Q: What does HSE06 hybrid DFT give for the (001) surface plane of potassium trichlorocadmate (KCdCl3) in Pnma, orthorhombic (Cl termination above Cd, from the bulk band edges)?
A: The CBM depth below vacuum is 3.68 eV.

Task: estimate the r2SCAN meta-GGA result for the (10-1) surface of NaPTeO5 in P-1 (ending in Na over O, from the bulk band edges).
Answer: CBM depth below vacuum 0.70 eV